Simulation summary

Calculations on C12H7BrN2O2S (P-1, #2) with r2SCAN+rVV10 yield a C 2p PDOS per atom integrated over occupied states of 2.6, an occupied C 2p band centre relative to the VBM of -5.08 eV, a H 1s PDOS per atom integrated over occupied states of 0.7, an occupied H 1s band centre relative to the VBM of -5.69 eV, an O 2p PDOS per atom integrated over occupied states of 4.6 and an occupied O 2p band centre relative to the VBM of -3.51 eV.